Calculated properties

crystal, space group, system, method, remark, result
cubic diamond (C), -, "substitutional Os atom (OsC), charge +1, spin 1/2, about D2d symmetry, nucleus: C with 4 C at 1.54 to 1.56 Å, 2.97 Å from the atom with the most spin, mean of 8 alike", DFT-HSE06, -, principal ¹³C hyperfine coupling constant of smallest magnitude -0.11 MHz; A(¹³C) principal value (second largest in magnitude) -1.96 MHz; largest-magnitude principal component of the carbon-13 HFC tensor -2.03 MHz; core-polarization contribution to the ¹³C isotropic hyperfine coupling constant 0.19 MHz
N on As's site near the interface of Al2O3 on As-terminated In0.5Ga0.5As(001), -, "3.8 Å into the In0.5Ga0.5As from interface 1, the upper As-terminated (001) face of In0.5Ga0.5As against Al2O3", DFT-r2SCAN, one site in one model; shallow levels aren't counted, thermodynamically stable charge state for all Fermi levels in the In0.5Ga0.5As gap 0.00 e
amorphous In-Ga-Zn oxide (In:Ga:Zn = 3:1:1), -, "O atom (neighbours In at 2.09 Å (which has 5 O), In at 2.14 Å (6 O), In at 2.18 Å (6 O), In at 2.31 Å (6 O)), defect-free, quenched sample 7, 1 eV broadening, energy scale calibrated to ZnO's measured peak", r2SCAN with a full core hole, not checked against measurements; a learned potential made the glass, oxygen K-edge photoabsorption cross section at peak 1 of 2 1.12 Mb; O K-edge absorption cross section at the 2nd of 2 peaks 0.81 Mb
adsorbate-free Ru (0001) facet, -, "surface Ru atom (bonded to 9 Ru, and to Ti of the adsorbate; level with the adsorbate-free surface's top heavy atom) beside intact adsorbed TiI4, adsorbed at a surface density of 0.99 × 10¹⁴ per cm²", r2SCAN+rVV10, "partly dissociated, with a bond stretched by over 18%; at best metastable, as a reacted form is lower", Ru-Ru bond length (min) 2.60 Å; longest Ru–Ru bond length 2.74 Å; Ru–Ti bond length to the adsorbate 2.15 Å
bare GaN(10-10) surface, -, "ordered monolayer of the thiol C10H5F17S (R-SH → RS* + H*, R = 1H,1H,2H,2H-perfluorodecyl, H* on a surface anion), molecules packed at 2.03 per nm², 1 to a cell", optB88-vdW on rev-vdW-DF2 geometries, not checked against measurements, energy change per molecule on reaction of the gas with the uncoated surface (negative if energy is released) -3.96 eV
Si3N4 on the polar planes of GaN, -, N atom (bonded to 3 Ga at 1.87 to 1.88 Å; 3.6 Å from the defect's centre; 0.8 Å into the GaN from the interface at the N face (000-1) of GaN) at a Si dangling bond (backed by three N) (charge 0; spin moment 1 μB; 1.0 Å into the amorphous Si3N4 from the interface at the N face (000-1) of GaN) in a stack, DFT-HSE06, one small model of the interface, ground-state intrinsic atomic orbital charge q_IAO of N -0.92 e
a bilayer of HfSSe (S-Hf-Se from the bottom) on ZrS2 sliding from AbC AbC to AbC BcA stacking, -, "sites lettered from the bottom, anions in capitals, strained to a common lattice", DFT (LDA), not checked against measurements; the LDA lacks long-range dispersion, AbC AbC stacking interlayer binding energy 12.43 meV Å⁻²
amorphous SiBCN with 8 at.% H (Si28B24N54C8H10 model), -, "reaction B-C + HBr → B-Br + H-C of one molecule with one B-C bond, at one 1.61 Å bond picked for a low transition state and for a low product, with the attacked B bonded to 2 N and 1 C, and the leaving C to 4 B at angles of 109°, 111° and 118° to the bond, with the molecule beside it, before it reacts", r2SCAN+rVV10, the glass is a bond-switching model, net charge on the attacked B by Bader partitioning 2.15 e; Bader effective charge of the departing C atom -2.47 e; Bader charge of the molecule-derived Br -0.38 e; Bader charge of the transferred hydrogen 0.28 e
initially adsorbate-free Mo(100) slab with Cl added at an areal density of 1.3 nm⁻², -, "recoil ejection of MoCl from the surface, outward-normal kick to the whole MoCl group incl. shared ligands, 9 Mo-Mo and 1 Cl-Mo bonds to the surface, Mo 2.11 Å below the highest atom, 0.79 nm² cell, 0 K, single trajectory at 8.232 eV recoil", r2SCAN molecular dynamics, -, potential energy gain after 171.19 fs 6.69 eV; potential energy gain after 220.31 fs 7.00 eV; potential energy gain after 287.29 fs 6.95 eV
PF on the Mo/Si-terminated (110) surface of tetragonal MoSi2, -, -, rev-vdW-DF2, -, total net Bader charge summed over the adsorbate atoms -1.09 e; work function change upon adsorption at one adsorbate per 1.25 nm² 0.30 eV; ω_max of the adsorbate (harmonic) 728 cm⁻¹
sapphire (Al2O3), -, "substitutional La on the Al site next to substitutional Hf on the Al site (LaAl–HfAl), charge +2, spin 1/2, about C1 symmetry, nucleus: Al with 6 O at 1.78 to 2.03 Å, 1.97 Å from the atom with the most spin", r2SCAN on HSE06 geometries, -, ²⁷Al quadrupolar coupling constant 5.15 MHz; net spin within the atom's Voronoi cell -0.006 electrons
amorphous Ga2O3, -, "O atom (bonded to 3 Ga; 3.23 Å from the defect) (the lower in coupling of 2 such) at interstitial H (charge -1; as a hydroxyl; nearest metals Ga at 2.4 Å, Ga at 2.6 Å, Ga at 2.6 Å, Ga at 2.7 Å and Ga at 2.8 Å)", LAK on r2SCAN geometries, such values missed their lab check; a learned potential made the glass; metals trap two of the electrons; includes a lasting rearrangement of the glass, NQCC C_Q for ¹⁷O 5.64 MHz
H2O2-mediated Si–O bond scission in the SiO2 model cluster SiF3-OSiH3 in water without cleavage of the etchant's O–O bond, -, "microsolvated by 3 extra waters, 1 mol/L etchant, associative route", r2SCAN-D4/SMD//B3LYP-D4, this method missed its lab check, Gibbs free energy barrier at 25 °C (largest rise from the reactants or any preceding minimum) 50.2 kJ/mol; common logarithm of the transition-state theory (TST) rate per bond per second in 1 molar etchant at 25 °C 4.0
"NH2/H-terminated AlN(10-10) (one NH2 on each surface Al, one H on each surface N)", -, "band of the antisymmetric N-H stretch of weakly hydrogen-bonded NH2 bonded to Al (2 modes per cell) at the reacting site after the step N-H* + N-Hf(NH2)3* → (N)2Hf(NH2)2* + NH3 (earlier: HfCl4 binds at N-H and loses Cl as HCl, then NH3 replaces the grafted group's Cl with NH2, releasing HCl (three times)), supercell cross-section 0.9 nm²", DFT-PBEsol, the product may have lower forms, average length of the stretching bonds 1.023 Å
SiF2_ads on platinum (111), -, -, rev-vdW-DF2, this method missed its lab check, ΔE_ads (negative for stable adsorption) -3.31 eV; formation energy w.r.t. HF(g) + SiH4(g) + H2(g) -4.41 eV
the aqueous cleavage of the In-P bond of In(OH)2(H2O)-PH2 (a cluster model of InP) by water, -, "3 further explicit waters, in pure water, hydrolysis", PBE0-D3(BJ)/SMD//B3LYP-D4, "this method missed its lab check; the metal has fewer neighbors than in many solids, so may react far more easily than its film; the metal may hold too few waters; ωB97M-V's barriers on metals are below measured ones", "Gibbs free energy barrier at 25 °C (largest rise from the reactants or any preceding minimum) 78.0 kJ/mol; log10 k (Eyring, per bond, k in s⁻¹, 25 °C, pure water) -0.9"
VN, P-6m2, "vacancy-mediated migration of Sc, replacing vanadium, with a vanadium-site vacancy as its partner", DFT-r2SCAN, this method missed its lab check; a structure wasn't relaxed in its final electronic state, diffusion activation energy at constant vacancy concentration 1.76 eV
one additional Ar atom incorporated in an amorphous Ru50Ta50 matrix, -, "over-barrier hopping only, averaged over simulation cells", RPBE + harmonic transition-state theory on rescaled r2SCAN geometries and vibrations, "not checked against measurements; a site's energy may be too low, if the glass itself settled; a most stable site has a host atom moved to another place, and a lower one may have been missed; the chain of hops may not join up in DFT; for H in metallic glasses such barriers are mostly above the measured ones; a learned potential made the glass; may be off by several orders of magnitude", log10 diff. coeff. (m²/s) at 25 °C -50.2; log10 diff. coeff. (m²/s) at 100 °C -41.5; log10 diff. coeff. (m²/s) at 400 °C -26.0
amorphous CaMgSi2O6 network, -, "reaction Ca-O + H2 → Ca-H + H-O of one molecule with one Ca-O bond, at one 2.47 Å bond picked as typical, with the attacked Ca bonded to 5 O, and the leaving O to 1 Si, 2 Mg and 1 Ca at angles of 92°, 97° and 117° to the bond, at the transition state", r2SCAN+rVV10, a learned potential made the glass; other bonds change too, internuclear distance r between the attacked calcium and the leaving oxygen 3.77 Å; distance between the attacked Ca and the attacking H of the molecule 2.06 Å; attacking hydrogen–transferred hydrogen separation 2.81 Å; leaving O–transferred H separation 0.98 Å
H-terminated InN(000-1), -, "reaction H* + H* → H2(g) (recombinative desorption) at two neighbouring top atoms (N-H and N-H), H coverage of 3/4 monolayer, surface supercell of 1.30 nm²", HSE06-D3(BJ)//r2SCAN+rVV10, r2SCAN+rVV10 missed its lab check on barriers; a spin crossing wasn't calculated, activation barrier 5.15 eV
Be atom dissolved interstitially in amorphous Ta40W35Si25, -, "inserted into the largest voids, then relaxed, average over sites", RPBE on r2SCAN geometries, the same calculation in r2SCAN missed its lab check; a learned potential made the glass; the glass settled further at some sites; single hops understate the barrier to diffusion, "minimum migration energy for one hop 1.36 eV; dissolution energy at the saddle point of the lowest-barrier hop, relative to bulk Be 1.26 eV"
the first intermediate in the aqueous oxidation of the Si-Si bond of Si(OH)3-SiH(SiH3)2 (a cluster model of silicon) by H2O2, -, "3 further explicit waters, etchant at 1 mol/L, multistep oxidation; at this point: adduct", B3LYP-D4/C-PCM, -, Si–Si_LG distance (LG: leaving group) 2.357 Å
dissociation of adsorbed O2 into 2 O adatoms on Ir(111) at an acetylacetonate coverage of 3.1 nm⁻², -, "1.61 nm² cell, acac: acetylacetonate", rev-vdW-DF2, this method missed its lab check on clean surfaces' barriers; the layer rearranges into a lower form than its reference; the layer has a lower arrangement that the search missed; counts from the reactant's rearranged layer; the search may have missed a lower arrangement of the layer, "Ea of the reverse step, with the products adsorbed apart as the reference 2.27 eV"
the reaction WCp2* + H* → W(Cp)* + CpH* on W(110), -, -, harmonic transition-state theory on RPBE//rev-vdW-DF2, "an adsorbate's ring lies on the surface, and has nearly left its metal; the saddle is only one stage's, and another may be higher; DFT didn't follow the whole path", "log10(kf/s⁻¹) at 200 °C, per site at unit coverages -7.3; log10(kf/s⁻¹) at 300 °C, per site at unit coverages -3.8; log10(kf/s⁻¹) at 400 °C, per site at unit coverages -1.4"
Be-substituted wurtzite ZnO (25% cation-site substitution), -, "film orientation (0001), biaxial strain +3%, one Zn36Be12O48 SQS, switching path: uniform, via layered hexagonal", HSE06 on r2SCAN+rVV10 geometries, not checked against measurements, ferroelectric switching barrier 166.8 meV per formula unit
Y2O3 in its bulk form, Ia-3, etch reaction 1/2 Y2O3(s) + 3 HCl(g) + THF(g) → YCl3(THF)(g) + 1.5 H2O(g), ωB97M-V//r2SCAN+rVV10, only r2SCAN+rVV10 has a lab check's verdict, "overall reaction energy, normalized per atom removed -0.29 eV"
amorphous In-Ga-O with In:Ga = 1:2, -, "In atom (bonded to 5 O and 1 H; to 6 O without the defect; 2.01 Å from the defect) at an O vacancy holding one H (charge +1; as H on metal; the missing O was bonded to 1 In and 2 Ga; nearest metals Ga at 1.9 Å, In at 2.3 Å, Ga at 2.5 Å, Ga at 2.8 Å and Ga at 3.5 Å)", DFT-r2SCAN, "not checked against measurements; a learned potential made the glass; without the cell's charged background, about 0.2 eV higher per unit of positive charge; with the core hole its sign may differ", "In 1s binding energy shift in the initial-state approximation, relative to the In mean in the pristine film -0.34 eV; initial-state ΔBE(In 1s) vs. the same atom without the defect 0.31 eV"
SiH2Cl2(ad) → SiHCl2(ad) + H(ad) on Ni/Si-terminated NiSi(111) precovered with CH2CHCH2 at 1.7 × 10¹⁴ cm⁻², -, cell cross-section 1.16 nm^2, rev-vdW-DF2, this method missed its lab check on clean surfaces' barriers; the saddle is mainly another motion than the bond's breaking, "energy barrier for the surface reaction from the adsorbed initial state 0.14 eV; Ea of the reverse step, with the products adsorbed apart as the reference 1.44 eV; ETS − E(gas-phase reactant) -0.28 eV; change in transition-state energy from the clean surface, with both energies relative to the gas -0.06 eV"
bare InP(110) surface, -, "reaction H2 → H* + H* (dissociative adsorption), periodic surface cell, 1.47 nm²", transition-state theory on r2SCAN+rVV10, this method missed its lab check on barriers, "base-10 logarithm of the per-site rate (s⁻¹, per free site) of barrier crossing from the gas at 1 Torr and 100 °C -13.9; base-10 logarithm of the per-site rate (s⁻¹, per free site) of barrier crossing from the gas at 1 Torr and 200 °C -10.1; base-10 logarithm of the per-site rate (s⁻¹, per free site) of barrier crossing from the gas at 1 Torr and 300 °C -7.6; base-10 logarithm of the per-site rate (s⁻¹, per free site) of barrier crossing from the gas at 1 Torr and 400 °C -5.9"
"initially bare Si(100), with buckled dimers (p(2×2)), then modified (added Br: 10.2 per nm²)", -, "recoil ejection of Br from the surface, kick along the outward normal to the Br atom, which has 1 Br-Si bond to the surface and is outermost, 1.18 nm² cell at 0 K", r2SCAN molecular dynamics, "this method missed its lab check on differences between elements' cohesive energies; may be off, as the trajectory didn't conserve energy well; from the kinematics of one elastic head-on hit from behind, so not a sputtering threshold", min. He ion impact energy for threshold recoil 16.3 eV; min. Ne ion impact energy for threshold recoil 4.59 eV; min. Ar ion impact energy for threshold recoil 3.32 eV; min. Kr ion impact energy for threshold recoil 2.96 eV; min. Xe ion impact energy for threshold recoil 3.14 eV; threshold electron energy for knock-on ejection 98.1 keV
monoclinic HfO2(001) hydroxylated to 7.6 bridged OH groups/nm², -, "C atom (in C9H17N2Zr; bonded to H, 2 C and Zr; one of 5 alike) of the adsorbed product of the step O-H* + ZrCp(NMe2)3 → O-Zr(C5H5)(NMe2)2* + HNMe2, adsorbed at a surface density of 0.95 × 10¹⁴ per cm²", r2SCAN+rVV10, the product may have lower forms, C–H bond length 1.08 Å; r(C-C) 1.41 Å; C–Zr bond length 2.58 Å; z − z(top heavy atom of the adsorbate-free surface) 2.8 Å
InAs, F-43m, "relaxed [100] tensile loading at a fixed hydrostatic pressure of 4 GPa, with the pressurized crystal as the stress and strain reference", DFT-r2SCAN, past the first instability in r2SCAN, smallest Christoffel matrix eigenvalue ρv² over all directions at 22.5% tensile strain -0.1 GPa; smallest Christoffel matrix eigenvalue ρv² over all directions at 25% tensile strain -1.1 GPa; smallest Christoffel matrix eigenvalue ρv² over all directions at 27.5% tensile strain -1.8 GPa